First-principles data

clean monoclinic HfO₂(001) slab, surface O atom (bonded to Hf, and to Al of the adsorbate; 0.7 Å above the adsorbate-free surface's top heavy atom) beside reacted AlCl3 (split into AlCl2 (on Hf and O) and Cl (on Hf)), θ = 0.95 nm⁻²
functional: r²SCAN+rVV10
remark: the surface is metastable, as it has a lower form; other products may be lower
bond length O-Hf: 1.89 Å
bond length O-Al (to the adsorbate): 1.71 Å